tetragonal PTe (I4/mmm) / r²SCAN-L / enthalpy of formation: 0.3 eV/atom